Crystal & Space group & System & Method & Remark & Result \\
\hline
(100) CrB-type ZrSi surface & - & 9.3 Å slab & DFT (r2SCAN) & - & mean nearest-neighbor separation 2.571 Å; slab thickness between the outermost nuclei 7.808 Å; shortest interatomic distance d_min 2.419 Å \\
(100) GaB2P3 surface & Imm2 & 8.4 Å slab & N12 & - & CBM depth below vacuum 4.5 eV \\
Zr2O & P-3m1 & - & HSE12 & - & electronic density of states near the Fermi level (within about 0.2 eV) 0.219 states/eV per atom; mean magnitude of the group velocity on the Fermi surface 7.468 10⁵ m/s \\
C2N2H5Cl & Cmc2_1 & - & HISS & doubtful & directional harmonic mean hole mass ⟨1/mh*⟩⁻¹ 6.445 m_e \\
TiNb7Al4C4 & P3m1 & - & DFT (r2SCAN) & - & E_f -0.7 eV per atom \\
ZrPdIn5 & P4/mmm & - & DFT (LDA) & - & electronic density of states near the Fermi level (within about 0.4 eV) 0.497 states/eV per atom \\
NbAuAl & I4mm & neutral Au vacancy, 27-atom cell & DFT (LDA) & - & electronic density of states near the Fermi level (within about 0.4 eV) 0.494 states/eV per atom \\
V3Zn3Al & P63/m & (0001) surface, 8.7 Å film & DFT (r2SCAN) & - & electronic density of states near the Fermi level (within about 0.2 eV) 0.664 states/eV per atom \\
Ni2InTe & Pbcm & - & PET-OMat-S (machine-learned potential) & without LO-TO splitting & highest Γ-point phonon frequency 247 cm⁻¹ \\
ordered In0.2Ga0.8As0.8Sb0.2 & Cm & neutral missing Ga atom (site 3 of 4), 30-atom supercell, elemental reference states & DFT (PBEsol) & - & E_f 2.9 eV \\
Ge6SnSe8 & - & atomically thin sheet & HISS & - & calculated widest DOS gap near the Fermi level EF 1.367 eV; calculated occupied-unoccupied gap 1.367 eV \\
(010) MgZn2Te3 surface & Cc & 13.2 Å slab & DFT (r2SCAN) & - & surface energy 0.3 J/m^2 \\